Calculated properties

## perovskite BaTiO3 with 1 Y for Ti and 1 interstitial H in 8 formula units, lowest arrangement found, stress-free, space group P1, pseudocubic axes a ≤ b ≤ c
PBEsol on r2SCAN+rVV10 geometries results
remark: not checked against measurements
average BEC of Ba along a: 2.78 e
average Ba Born charge Z* parallel to b: 2.80 e
average Born effective charge of Ba along the c axis: 2.78 e
average BEC of Ti along a: 5.86 e
average Ti Born charge Z* parallel to b: 5.54 e
average Born effective charge of Ti along the c axis: 5.20 e